Computed values

When the La-Au-Ga-Al compound LaAuGaAl<sub>2</sub> (Imm2) is calculated with r2SCAN meta-GGA, the volume is 20.7 Å³ per atom.
When Ni substituting for Fe in RbFeS2 (Immm) (1 in 8) is calculated with MS0 (remark: doubtful: it includes the strain energy of another functional's geometry), the substitution energy is 0.99 eV.
We ran r2SCAN meta-GGA on neutral H in an interstitial position (H<sub>i</sub>) in barium palladium aluminum boride (Ba<sub>2</sub>Pd<sub>6</sub>AlB) (C2/m) (30-atom supercell, elemental reference states) and found that its formation energy is 0.13 eV.
When a (100)-oriented surface of tantalum niobium oxide (Ta<sub>2</sub>NbO<sub>6</sub>) (P4<sub>2</sub>/mnm) (film 9.9 angstroms in thickness) is calculated with HSE06 hybrid DFT, the electron affinity is 4.56 eV.
When an In substitutional on Zn (In<sub>Zn</sub>) (6-fold site) in titanium zinc nitride (Ti<sub>3</sub>Zn<sub>3</sub>N) (Fd-3m) (1 of 12 replaced) is calculated with DFT-LDA (remark: doubtful: it includes the strain energy of another functional's geometry), the substitution energy is 0.51 eV.
We ran r2SCAN meta-GGA on a neutral O vacancy defect (Vac<sub>O</sub>) (site 1 of 2) in barium strontium manganese oxide (BaSrMn<sub>2</sub>O<sub>5</sub>) (P4/mmm) (36-atom simulation cell) (remark: not the ground state) and found that its mean outward shift of the defect site's first shell of neighbours is 0.082 Å and its largest shift of a host atom is 0.082 Å.
We ran r2SCAN meta-GGA on Mg substituting for Pb in beta-PbO2 (P42/mnm) (25% Mg) and found that its lattice constant a is 4.929 Å, its lattice constant c is 3.356 Å, its mean distance from the doped site to its 6 nearest neighbours is 2.094 Å and its change in volume per atom is -3.624 %.
When an ordered Zr<sub>0.5</sub>Ti<sub>0.5</sub>Fe(110) slab (P4/mmm) (film 6.4 angstroms in thickness) is calculated with DFT (PBEsol), the net magnetic moment is 0.26 μB per atom.